DFT results

At the PBEsol level, PtCs₂F₄Cl₂ (I4/mmm) shows an effective mass of electrons of 0.93 m0.

At the N12 level, a neutral Sr monovacancy (10-fold site) in strontium chromium oxide (Sr₃Cr₂O₈) (C2) (26-atom cell) shows a M_tot per cell of 2 Bohr magnetons and a highest spin moment of any atom of 0.899 Bohr magnetons.

According to AM05+U, substitutional Cl on the O site in ilmenite TiNiO₃ (1 in 24) (remark: not the ground state) has a M_tot per cell of 15 Bohr magnetons and a highest spin moment of any atom of 1.769 Bohr magnetons.

According to WC, the (100) surface of Y2CuTe (Cmcm) (8.1 Å film) has a work function Φ of 2.92 eV.

At the LDA level, a (001) slab of ordered Sr₀.₈Ca₀.₂O (I4/m) (10.1 Å film) (remark: doubtful: it includes the strain energy of another functional's geometry) shows a surface energy of 0.71 J m-2.

According to PBEsol, a (112̄0) slab of BaPt₂In intermetallic (R3̄m) (4.6 Å film) has a density of states N(E) averaged over approximately E_F ± 0.2 eV of 0.461 states/eV per atom.

At the vdW-DF-C09 level, a (100) slab of TaMo₁₀ intermetallic (C2/m) (5.6 Å film) shows a density of states N(E) averaged over approximately E_F ± 0.2 eV of 1.062 states/eV per atom.

According to PBEsol, a (110) slab of NbRuNiAl intermetallic (F4̄3m) (6.4 Å film) has a density of states N(E) averaged over approximately E_F ± 0.2 eV of 0.704 states/eV per atom.

According to MS-B86bl, the (10-10) surface of Zr3Rh2AuAl3 (P-62m) (6.3 Å film) has a work function Φ of 3.78 eV.

At the r2SCAN+D3(BJ) level, an atomically thin sheet of tungsten rhenium sulfide (W₂ReS₆) (Cm) (1 layer) shows an average nearest-neighbour interatomic distance of 2.390 Å, a vertical distance between the top and bottom atoms of 3.095 Å, a lattice parameter a of 3.243 Å and a b-axis lattice constant of 16.47 Å.

According to PBEsol, manganese ruthenium silicide (MnRu₇Si₄) (Cm) (close pair) (remark: doubtful: the reference from which the result counts may be unsound) has a pair association energy (negative favors association) of -0.083 eV.

According to HSE06, Ti₃Nb₂ intermetallic (I4/mmm) (remark: doubtful: it includes the strain energy of another functional's geometry) has a formation energy of 0.13 eV/atom.

At the PET-OMat-S+D3(BJ) (machine-learned potential) level, a neutral S interstitial in ordered In₀.₈₇₅Ga₀.₁₂₅Se₀.₇₅S₀.₂₅ (P3m1) (48-atom cell, from the pure elements) shows a defect formation enthalpy ΔH_f of 0.81 eV.

At the r²SCAN level, a neutral Ti monovacancy in TiTaRu₄Al₂ intermetallic (P4/mmm) (32-atom cell) shows an average outward displacement of the defect's nearest neighbors of -0.035 Å and a maximum host-atom displacement Δr_max of 0.036 Å.

At the HSE06 level, a (100) slab of nickel antimonide (Ni₃Sb) (I4/mmm) (9.2 Å film) (remark: doubtful: it includes the strain energy of another functional's geometry) shows a surface energy of 1.87 J m-2.

According to PBEsol, substitutional Se on the N site in hafnium nitride (HfN) (P6₃/mmc) (1 in 24) has a substitution energy of 4.87 eV.

According to WC, SrCaAuAg intermetallic (F4̄3m) has a density of states N(E) averaged over approximately E_F ± 0.2 eV of 0.686 states/eV per atom and an avg. Fermi velocity v_F of 6.280 10⁵ m/s.

At the HSE06 level, substitutional B on the C site (site 1 of 2) in Si₇C (Cm) (25% B) shows a density of states N(E) averaged over approximately E_F ± 0.4 eV of 0.091 states/eV per atom.

At the sX-LDA level, a (112̄0) slab of ordered In₀.₈Al₀.₂P₀.₈Sb₀.₂ (Cm) (8.4 Å film) shows a valence band maximum below the vacuum level of 5.41 eV.

At the r²SCAN level, the (11-20) surface of AgCuAl4 (P3m1) (4.2 Å film) (remark: doubtful: the cells may differ in a second way, such as a distortion that only some of them made, so their differences needn't come from the stated change) shows a surface energy of 1.09 J m-2.

According to PBEsol, Ga₅InP₄As₂ (Cm) has a mean atomic volume of 21.8 Å³ per atom.

According to PBEsol, TiNbMo₄ intermetallic (Cmmm) has a formation energy of -0.15 eV/atom.

At the SevenNet-l3i5+D3(BJ) (machine-learned potential) level, a neutral Se monovacancy (next to 3 Cd and 1 Hg) in ordered Cd₀.₅Hg₀.₅S₀.₅Se₀.₅ (Cm) (32-atom cell, from the pure elements) shows a defect formation enthalpy ΔH_f of 1.92 eV.

At the r²SCAN level, a (100) slab of NbAu intermetallic (Cmme) (3.6 Å film) shows a work function Φ of 4.28 eV.